Na3TiOF5 (P21) was studied in r2SCAN, where its bulk modulus equals 52 GPa. Ti$_2$NiBeP$_2$ (#31) was studied in r2SCAN, where its bulk modulus equals 180 GPa. Li$_2$SrSiS$_4$ (#121) was studied in PBE, where its bulk modulus equals 43 GPa. Within r²SCAN+rVV10, Li$_2$PdF$_6$ (#162) is found to have a bulk modulus of 28 GPa. Within r²SCAN+rVV10, CrVO$_5$ (#62) is found to have a bulk modulus of 46 GPa. Within r²SCAN+rVV10, RbMn$_2$HTe$_2$ (#123) is found to have a bulk modulus of 32 GPa. Within r2SCAN, Ba2La2Rh7 (P-3m1) is found to have a bulk modulus of 65 GPa. Within r2SCAN, inverse Heusler Mn$_2$CoSb is found to have a bulk modulus of 103 GPa. Within r2SCAN, TiCrAs (#139) is found to have a bulk modulus of 118 GPa. Na$_4$SnSe$_4$ (#114) was studied in r²SCAN+rVV10, where its bulk modulus equals 25 GPa. Cs$_3$CuPb$_2$Ge$_2$ (#59) was studied in r²SCAN+rVV10, where its bulk modulus equals 17 GPa. thallium tetrathiophosphate (Tl$_3$PS$_4$) (#2) was studied in r²SCAN+rVV10, where its bulk modulus equals 23 GPa. TaNbB$_2$O$_8$ (#119) was studied in r²SCAN+rVV10, where its bulk modulus equals 296 GPa. Within PBE, CaGeB$_3$ (#12) is found to have a bulk modulus of 102 GPa. mercuric peroxide (HgO$_2$) (#61) was studied in r²SCAN+rVV10, where its bulk modulus equals 65 GPa. Re$_2$Co$_2$BeSi (#12) was studied in r2SCAN, where its bulk modulus equals 318 GPa.